First-principles data

With DFT-r2SCAN, we obtain for ZrHgS2 (space group R-3m) a crystal density of 5.679 g/cm3, a mean nearest-neighbour distance of 2.841 Å, an a-axis length of 3.663 Å and a ⟨d_NN⟩ (S site, 3-fold coordination) of 2.567 Å. Calculations on Rb2TlNO4 (space group Imm2, No. 44) with DFT-r2SCAN yield a crystal density of 5.347 g/cm3, a mean nearest-neighbour distance of 1.887 Å, an a-axis length of 5.694 Å, a unit-cell edge length b of 8.217 Å, a unit-cell edge length c of 6.018 Å and a ⟨d_NN⟩ (N site, 4-fold coordination) of 1.391 Å. With DFT-r2SCAN, we obtain for In2B3P5 (space group Imm2, No. 44) a crystal density of 4.282 g/cm3, a mean nearest-neighbour distance of 2.086 Å, an a-axis length of 3.481 Å, a unit-cell edge length b of 18.66 Å, a unit-cell edge length c of 4.977 Å and a ⟨d_NN⟩ (In site, 4-fold coordination) of 2.495 Å. With DFT-r2SCAN, we obtain for CaMg2Pt2 (space group I4/mmm, No. 139) a crystal density of 7.774 g/cm3, a mean nearest-neighbour distance of 2.746 Å, an a-axis length of 4.155 Å, a unit-cell edge length c of 11.85 Å and a ⟨d_NN⟩ (Pt site, 5-fold coordination) of 2.649 Å. Calculations on BaBi2S6 (space group P-31m, No. 162) with DFT-HSE06 yield a crystal density of 4.611 g/cm3, a mean nearest-neighbour distance of 2.666 Å, an a-axis length of 6.693 Å, a unit-cell edge length c of 6.941 Å and an average distance d_avg from S to the 2 nearest atoms of 2.599 Å. Calculations on BaFeO3 (space group Pm-3m) (-2.25% biaxial strain in the (001) plane) with DFT-PBEsol yield a crystal density of 7.012 g/cm3, a mean nearest-neighbour distance of 2.072 Å, a minimum first-shell coordination distance d_min of O of 1.899 Å, a d_max from O to its first coordination shell of 1.981 Å and an out-of-plane strain ε_⊥ for the (001) orientation of 1.976 %. In experiments on unstrained BaFeO3 (perovskite type), the density is 6.303 g/cm³ (X-ray cell volume). Calculations on W2TaSi2C5 (space group P3m1, No. 156) with DFT-r2SCAN yield a crystal density of 9.134 g/cm3, a mean nearest-neighbour distance of 1.963 Å, an a-axis length of 3.148 Å, a unit-cell edge length c of 14.08 Å and a ⟨d_NN⟩ (Ta site, 4-fold coordination) of 2.050 Å. Calculations on calcium zirconate (CaZrO3) (space group R-3c, No. 167) with DFT-r2SCAN yield a crystal density of 4.526 g/cm3, a mean nearest-neighbour distance of 2.134 Å, an a-axis length of 5.706 Å, a unit-cell edge length c of 14.00 Å and a ⟨d_NN⟩ (Ca site, 3-fold coordination) of 2.300 Å. Experimentally, CaZrO3 (perovskite type, Pnma) has a density of 4.621 g/cm³ (X-ray cell volume). With DFT-PBEsol, we obtain for MgRhSi (space group P-62m, No. 189) a crystal density of 5.715 g/cm3, a mean nearest-neighbour distance of 2.504 Å, an a-axis length of 6.270 Å, a unit-cell edge length c of 3.976 Å and a ⟨d_NN⟩ (Si site, 12-fold coordination) of 2.760 Å. With DFT-PBEsol, we obtain for RbLi2As (space group R3m, No. 160) a crystal density of 2.719 g/cm3, a mean nearest-neighbour distance of 2.727 Å, an a-axis length of 4.474 Å, a unit-cell edge length c of 18.42 Å and a ⟨d_NN⟩ (As site, 6-fold coordination) of 2.604 Å. With DFT-r2SCAN, we obtain for Ta2Nb4Mo5W (space group I4/mmm, No. 139) a crystal density of 11.59 g/cm3, a mean nearest-neighbour distance of 2.783 Å, an a-axis length of 4.549 Å, a unit-cell edge length c of 19.34 Å, an average distance d_avg from Mo to the 8 nearest atoms of 2.787 Å and an average distance d_avg from W to the 8 nearest atoms of 2.792 Å. With DFT-r2SCAN, we obtain for Ta2MoO8 (space group Cmm2) a crystal density of 6.400 g/cm3, a mean nearest-neighbour distance of 1.868 Å, an a-axis length of 3.786 Å, a unit-cell edge length b of 20.60 Å and a ⟨d_NN⟩ (Ta site, 5-fold coordination) of 1.949 Å.